Computed values

[r2SCAN+U] CoSO4·H2O [C2/c]: average Bader volume of Co = 9.2 Å³, average Bader volume of H = 1.6 Å³, average Bader volume of S = 3.4 Å³, average Bader volume of O = 14.6 Å³